crystal; space group; system; method; remark; energy of substitution [eV]
TiCoNiCu; F-43m; Rh substituting for Ni, 1 in 8; mBEEF; doubtful: it includes the strain energy of another functional's geometry; -0.63
Re₃SnS₄Te₄; R3m, no. 160; P replacing S (P_{S}) (next to 3 Re), 1-in-16 replacement; vdW-DF2; doubtful: it includes the strain energy of another functional's geometry; 0.67
Ag₂Sn; C2/m, no. 12; Si replacing Sn (Si_{Sn}), 1-in-12 replacement; DFT (r2SCAN); -; 0.82
ordered GaTe₀.₅S₀.₅; -; Si replacing Ga (Si_{Ga}) (next to 1 Ga, 1 S and 2 Te) in a sheet, 1-in-16 replacement; DFT (LDA); doubtful; 1.28
CoCuIn₂; P6/mmm, no. 191; Mg replacing In (Mg_{In}) (next to 6 Cu), 1-in-18 replacement; r²SCAN+rVV10; -; -0.06
MgZn₂WO₆; R3, no. 146; In replacing Zn (In_{Zn}) (3-fold site), 1-in-8 replacement; r²SCAN+D3(BJ); -; 0.99
M-type GdTaO4; C2/c; Ni substituting for Ta, 1 in 4; DFT (r2SCAN); -; 11.10
ordered Ta₀.₅Nb₀.₅VN₂; P6̄m2, no. 187; C replacing N (C_{N}) (next to 3 Ta and 3 V), 1-in-16 replacement; vdW-DF-cx; doubtful: it includes the strain energy of another functional's geometry; 1.86
ordered CdSe₀.₇₅Te₀.₂₅; R3m, no. 160; Br replacing Se (Br_{Se}) (site 3 of 3), 1-in-12 replacement; MACE-MPA-0 (machine-learned potential); -; 0.08
Ta₂CrFe; Fm3̄m, no. 225; Cu replacing Fe (Cu_{Fe}), 1-in-8 replacement; PET-OMat-S (machine-learned potential); -; 1.06
purple plague (AuAl₂); Fm3̄m, no. 225; Mg replacing Al (Mg_{Al}), 1-in-32 replacement; hybrid DFT (HSE06); doubtful; 0.11
ordered In₀.₅Al₀.₅O; R3̄m, no. 166; Ge replacing Al (Ge_{Al}), 1-in-7 replacement; hybrid DFT (HSE06); doubtful: it includes the strain energy of another functional's geometry; 4.18
Pd₂Si; P31m, no. 157; W replacing Si (W_{Si}) (site 2 of 2), 1-in-9 replacement; optB88-vdW; doubtful: it includes the strain energy of another functional's geometry; 2.56
Ba2Au; I4/mmm; Sr substituting for Ba, 1 in 18; DFT (PBEsol); -; 0.01
PbTiO3; C2/c; Sb substituting for Pb (site 2 of 2), 1 in 8; hybrid DFT (HSE06); doubtful: it includes the strain energy of another functional's geometry; 2.07
ordered AlAs₀.₅Sb₀.₅; I4̄2d, no. 122; Ga replacing Al (Ga_{Al}), 1-in-20 replacement; DFT (LDA); doubtful: it includes the strain energy of another functional's geometry; 0.20